With LAK with a full core hole on r2SCAN geometries, we obtain for an O atom (neighbours In at 2.10 Å (which has 5 O), In at 2.10 Å (5 O), In at 2.19 Å (5 O), In at 2.60 Å (6 O)) in a-InGaZnO (In:Ga:Zn = 5:1:6) (undefected host, quenched structure no. 1, broadening width 1 eV, energies corrected to reproduce the experimental peak in ZnO) (remark: such values missed their lab check; a learned potential made the glass) a leading-edge position of the O K-edge XAS at σ_abs = 0.25 Mb of 531.25 eV, an intensity-weighted mean energy of the O K-edge absorption (528–548 eV) of 538.40 eV, a photon energy of the 1st of 4 absorption maxima at the oxygen K edge of 532.8 eV, an absorption peak position E_peak at the O K edge (peak 2 of 4) of 537.9 eV, an O K-edge XANES peak position (peak 3 of 4) of 539.4 eV and an oxygen K-edge absorption peak energy (4th of 4 peaks) of 542.9 eV.
With r2SCAN with a full core hole, we obtain for an O atom (neighbours Ga at 1.90 Å (which has 4 O), Ga at 1.91 Å (4 O), Ga at 1.96 Å (5 O); 2.48 Å from the defect) at an O vacancy (charge +2; the missing O was bonded to 3 Ga; nearest metals Ga at 2.3 Å, Ga at 2.4 Å, Ga at 2.7 Å, Ga at 3.0 Å and Ga at 3.3 Å) in am-Ga2O3 (broadening of 1 eV, energy axis shifted so the ZnO peak matches experiment) (remark: such values missed their lab check; a learned potential made the glass) a leading-edge position of the O K-edge XAS at σ_abs = 0.25 Mb of 532.56 eV, an intensity-weighted mean energy of the O K-edge absorption (528–548 eV) of 538.71 eV, a photon energy of the 1st of 2 absorption maxima at the oxygen K edge of 533.7 eV and an absorption peak position E_peak at the O K edge (peak 2 of 2) of 540.3 eV.
With r2SCAN with a full core hole, we obtain for the mean spectrum of 8 random O atoms in amorphous In-Ga-Zn oxide (In:Ga:Zn = 2:1:1) (defect-free, quenched sample 3, 1 eV broadening, energy scale calibrated to ZnO's measured peak) (remark: such values missed their lab check; a learned potential made the glass) a leading-edge position of the O K-edge XAS at σ_abs = 0.25 Mb of 531.59 eV, an intensity-weighted mean energy of the O K-edge absorption (528–548 eV) of 538.33 eV, a photon energy of the 1st of 2 absorption maxima at the oxygen K edge of 533.5 eV and an absorption peak position E_peak at the O K edge (peak 2 of 2) of 538.6 eV.
Calculations on an O atom (neighbours In at 2.10 Å (which has 5 O), In at 2.11 Å (6 O), In at 2.15 Å (6 O)) in a-InGaZnO (In:Ga:Zn = 5:1:3) (undefected host, quenched structure no. 1, broadening width 1 eV, energies corrected to reproduce the experimental peak in ZnO) with r2SCAN with half a core hole (remark: such values missed their lab check; a learned potential made the glass) yield a leading-edge position of the O K-edge XAS at σ_abs = 0.25 Mb of 531.03 eV, an intensity-weighted mean energy of the O K-edge absorption (528–548 eV) of 538.27 eV, a photon energy of the 1st of 5 absorption maxima at the oxygen K edge of 532.8 eV, an absorption peak position E_peak at the O K edge (peak 2 of 5) of 534.4 eV, an O K-edge XANES peak position (peak 3 of 5) of 537.3 eV and an oxygen K-edge absorption peak energy (4th of 5 peaks) of 544.2 eV.
Calculations on an O atom (neighbours Ga at 1.85 Å (which has 4 O), Zn at 2.10 Å (4 O), Zn at 2.14 Å (5 O), In at 2.22 Å (4 O); 2.32 Å from the defect) at an O vacancy (charge 0; the missing O was bonded to 2 In, 1 Ga and 1 Zn; nearest metals In at 2.0 Å, In at 2.1 Å, Ga at 2.4 Å, Zn at 2.4 Å and In at 3.2 Å) in am-InGaZnO4 (broadening of 1 eV, energy axis shifted so the ZnO peak matches experiment) with LAK with a full core hole on r2SCAN geometries (remark: such values missed their lab check; a learned potential made the glass) yield a leading-edge position of the O K-edge XAS at σ_abs = 0.25 Mb of 531.86 eV, an intensity-weighted mean energy of the O K-edge absorption (528–548 eV) of 538.28 eV, a photon energy of the 1st of 3 absorption maxima at the oxygen K edge of 534.7 eV, an absorption peak position E_peak at the O K edge (peak 2 of 3) of 538.7 eV and an O K-edge XANES peak position (peak 3 of 3) of 542.9 eV.
Calculations on an O atom (neighbours Ga at 1.87 Å (which has 4 O), In at 2.09 Å (5 O), In at 2.10 Å (4 O); 2.35 Å from the defect) at an O vacancy (charge 0; the missing O was bonded to 3 In; nearest metals In at 1.7 Å, In at 2.1 Å, In at 2.1 Å, In at 3.1 Å and In at 3.6 Å) in amorphous In-Ga-Zn oxide (In:Ga:Zn = 10:1:1) (1 eV broadening, energy scale calibrated to ZnO's measured peak) with r2SCAN with half a core hole (remark: such values missed their lab check; a learned potential made the glass) yield a leading-edge position of the O K-edge XAS at σ_abs = 0.25 Mb of 530.91 eV, an intensity-weighted mean energy of the O K-edge absorption (528–548 eV) of 538.64 eV, a photon energy of the 1st of 2 absorption maxima at the oxygen K edge of 535.4 eV and an absorption peak position E_peak at the O K edge (peak 2 of 2) of 538.7 eV.
Calculations on an O atom (neighbours In at 2.17 Å (which has 5 O), In at 2.22 Å (5 O), In at 2.28 Å (4 O), In at 2.32 Å (6 O); 3.64 Å from the defect) at an O vacancy (charge 0; the missing O was bonded to 3 In; nearest metals In at 1.5 Å, In at 1.8 Å, In at 3.0 Å, In at 3.6 Å and In at 3.7 Å) in amorphous In2O3 (1 eV broadening, energy scale calibrated to ZnO's measured peak) with LAK with a full core hole on r2SCAN geometries (remark: such values missed their lab check; a learned potential made the glass) yield a leading-edge position of the O K-edge XAS at σ_abs = 0.25 Mb of 531.46 eV, an intensity-weighted mean energy of the O K-edge absorption (528–548 eV) of 537.61 eV, a photon energy of the 1st of 2 absorption maxima at the oxygen K edge of 533.4 eV and an absorption peak position E_peak at the O K edge (peak 2 of 2) of 536.7 eV.
Calculations on the mean spectrum of 8 random O atoms in a-InGaZnO (In:Ga:Zn = 1:2:1) (undefected host, quenched structure no. 3, broadening width 1 eV, energies corrected to reproduce the experimental peak in ZnO) with r2SCAN with a full core hole (remark: such values missed their lab check; a learned potential made the glass) yield a leading-edge position of the O K-edge XAS at σ_abs = 0.25 Mb of 532.25 eV, an intensity-weighted mean energy of the O K-edge absorption (528–548 eV) of 538.68 eV, a photon energy of the 1st of 2 absorption maxima at the oxygen K edge of 534.3 eV and an absorption peak position E_peak at the O K edge (peak 2 of 2) of 538.1 eV.
With r2SCAN with half a core hole, we obtain for an O atom (neighbours Ga at 1.85 Å (which has 4 O), Zn at 2.09 Å (5 O), In at 2.11 Å (6 O), Ga at 2.32 Å (5 O)) in a-InGaZnO (In:Ga:Zn = 4:2:3) (undefected host, quenched structure no. 1, broadening width 1 eV, energies corrected to reproduce the experimental peak in ZnO) (remark: such values missed their lab check; a learned potential made the glass) a leading-edge position of the O K-edge XAS at σ_abs = 0.25 Mb of 532.18 eV, an intensity-weighted mean energy of the O K-edge absorption (528–548 eV) of 538.84 eV, a photon energy of the 1st of 3 absorption maxima at the oxygen K edge of 533.9 eV, an absorption peak position E_peak at the O K edge (peak 2 of 3) of 537.0 eV and an O K-edge XANES peak position (peak 3 of 3) of 540.8 eV.
With r2SCAN with a full core hole, we obtain for an O atom (neighbours Ga at 1.86 Å (which has 4 O), Zn at 1.96 Å (4 O), In at 2.08 Å (6 O)) in amorphous In-Ga-Zn oxide (In:Ga:Zn = 1:1:2) (defect-free, quenched sample 4, rearranged to a lower form, 1 eV broadening, energy scale calibrated to ZnO's measured peak) (remark: such values missed their lab check; a learned potential made the glass) a leading-edge position of the O K-edge XAS at σ_abs = 0.25 Mb of 532.21 eV, an intensity-weighted mean energy of the O K-edge absorption (528–548 eV) of 538.38 eV, a photon energy of the 1st of 2 absorption maxima at the oxygen K edge of 534.5 eV and an absorption peak position E_peak at the O K edge (peak 2 of 2) of 542.1 eV.
Calculations on an O atom (neighbours Ga at 2.05 Å (which has 5 O), Zn at 2.05 Å (4 O), In at 2.11 Å (5 O), In at 2.12 Å (5 O)) in amorphous In-Ga-Zn oxide (In:Ga:Zn = 3:1:1) (defect-free, quenched sample 3, 1 eV broadening, energy scale calibrated to ZnO's measured peak) with r2SCAN with a full core hole (remark: such values missed their lab check; a learned potential made the glass) yield a leading-edge position of the O K-edge XAS at σ_abs = 0.25 Mb of 532.07 eV, an intensity-weighted mean energy of the O K-edge absorption (528–548 eV) of 538.43 eV, a photon energy of the 1st of 3 absorption maxima at the oxygen K edge of 534.5 eV, an absorption peak position E_peak at the O K edge (peak 2 of 3) of 538.6 eV and an O K-edge XANES peak position (peak 3 of 3) of 544.7 eV.
Calculations on an O atom (neighbours Ga at 1.87 Å (which has 4 O), Ga at 1.91 Å (4 O), Ga at 1.91 Å (4 O)) in a-InGaZnO (In:Ga:Zn = 1:3:6) (undefected host, quenched structure no. 3, broadening width 1 eV, energies corrected to reproduce the experimental peak in ZnO) with r2SCAN with half a core hole (remark: such values missed their lab check; a learned potential made the glass) yield a leading-edge position of the O K-edge XAS at σ_abs = 0.25 Mb of 533.28 eV, an intensity-weighted mean energy of the O K-edge absorption (528–548 eV) of 539.16 eV, a photon energy of the 1st of 3 absorption maxima at the oxygen K edge of 535.6 eV, an absorption peak position E_peak at the O K edge (peak 2 of 3) of 537.8 eV and an O K-edge XANES peak position (peak 3 of 3) of 546.6 eV.
Calculations on an O atom (neighbours Ga at 1.86 Å (which has 4 O), Zn at 2.01 Å (4 O), In at 2.11 Å (6 O)) in amorphous In-Ga-Zn oxide (In:Ga:Zn = 2:2:1) (defect-free, quenched sample 2, 1 eV broadening, energy scale calibrated to ZnO's measured peak) with r2SCAN with a full core hole (remark: such values missed their lab check; a learned potential made the glass) yield a leading-edge position of the O K-edge XAS at σ_abs = 0.25 Mb of 531.52 eV, an intensity-weighted mean energy of the O K-edge absorption (528–548 eV) of 538.09 eV, a photon energy of the 1st of 3 absorption maxima at the oxygen K edge of 534.1 eV, an absorption peak position E_peak at the O K edge (peak 2 of 3) of 535.6 eV and an O K-edge XANES peak position (peak 3 of 3) of 538.9 eV.
Calculations on an O atom (of a hydroxyl; neighbours Zn at 2.14 Å (which has 5 O), In at 2.15 Å (6 O), In at 2.57 Å (6 O); H at 0.979 Å; 0.98 Å from the defect) at interstitial H (charge +1; as a hydroxyl; nearest metals Zn at 2.4 Å, In at 2.5 Å, In at 2.7 Å, Ga at 3.0 Å and In at 3.0 Å) in a-InGaZnO (In:Ga:Zn = 3:1:2) (broadening of 1 eV, energy axis shifted so the ZnO peak matches experiment) with LAK with a full core hole on r2SCAN geometries (remark: such values missed their lab check; a learned potential made the glass) yield a leading-edge position of the O K-edge XAS at σ_abs = 0.25 Mb of 533.04 eV, an intensity-weighted mean energy of the O K-edge absorption (528–548 eV) of 539.05 eV, a photon energy of the 1st of 3 absorption maxima at the oxygen K edge of 535.3 eV, an absorption peak position E_peak at the O K edge (peak 2 of 3) of 539.0 eV and an O K-edge XANES peak position (peak 3 of 3) of 547.2 eV.
With LAK with a full core hole on r2SCAN geometries, we obtain for an O atom (neighbours Ga at 1.84 Å (which has 4 O), Ga at 1.86 Å (4 O), In at 2.16 Å (6 O)) in a-InGaZnO (In:Ga:Zn = 1:3:2) (undefected host, quenched structure no. 4, broadening width 1 eV, energies corrected to reproduce the experimental peak in ZnO) (remark: such values missed their lab check; a learned potential made the glass) a leading-edge position of the O K-edge XAS at σ_abs = 0.25 Mb of 532.14 eV, an intensity-weighted mean energy of the O K-edge absorption (528–548 eV) of 539.00 eV, a photon energy of the 1st of 4 absorption maxima at the oxygen K edge of 533.8 eV, an absorption peak position E_peak at the O K edge (peak 2 of 4) of 538.8 eV, an O K-edge XANES peak position (peak 3 of 4) of 542.2 eV and an oxygen K-edge absorption peak energy (4th of 4 peaks) of 547.0 eV.
Calculations on an O atom (neighbours In at 2.08 Å (which has 5 O), In at 2.10 Å (5 O), In at 2.21 Å (6 O), In at 2.29 Å (5 O)) in indium zinc oxide (amorphous, 1 In per 1 Zn) (undefected host, quenched structure no. 3, broadening width 1 eV, energies corrected to reproduce the experimental peak in ZnO) with r2SCAN with half a core hole (remark: such values missed their lab check; a learned potential made the glass) yield a leading-edge position of the O K-edge XAS at σ_abs = 0.25 Mb of 531.26 eV, an intensity-weighted mean energy of the O K-edge absorption (528–548 eV) of 538.68 eV, a photon energy of the 1st of 2 absorption maxima at the oxygen K edge of 533.2 eV and an absorption peak position E_peak at the O K edge (peak 2 of 2) of 537.1 eV.
With r2SCAN with half a core hole, we obtain for an O atom (neighbours Ga at 1.91 Å (which has 5 O), In at 2.23 Å (6 O), In at 2.25 Å (6 O), In at 2.36 Å (5 O)) in indium gallium oxide (amorphous, 3 In per 1 Ga) (defect-free cell from quench 1, reconstructed into a lower-energy geometry, 1 eV spectral smearing, energy scale anchored to the experimental peak of ZnO) (remark: such values missed their lab check; a learned potential made the glass) a leading-edge position of the O K-edge XAS at σ_abs = 0.25 Mb of 532.06 eV, an intensity-weighted mean energy of the O K-edge absorption (528–548 eV) of 538.18 eV, a photon energy of the 1st of 2 absorption maxima at the oxygen K edge of 534.4 eV and an absorption peak position E_peak at the O K edge (peak 2 of 2) of 537.0 eV.
Calculations on an O atom (neighbours In at 2.00 Å (which has 4 O), In at 2.04 Å (5 O)) in indium gallium oxide (amorphous, 1 In per 1 Ga) (undefected host, quenched structure no. 4, broadening width 1 eV, energies corrected to reproduce the experimental peak in ZnO) with LAK with a full core hole on r2SCAN geometries (remark: such values missed their lab check; a learned potential made the glass) yield a leading-edge position of the O K-edge XAS at σ_abs = 0.25 Mb of 529.88 eV, an intensity-weighted mean energy of the O K-edge absorption (528–548 eV) of 538.21 eV, a photon energy of the 1st of 5 absorption maxima at the oxygen K edge of 532.2 eV, an absorption peak position E_peak at the O K edge (peak 2 of 5) of 533.9 eV, an O K-edge XANES peak position (peak 3 of 5) of 536.1 eV and an oxygen K-edge absorption peak energy (4th of 5 peaks) of 538.8 eV.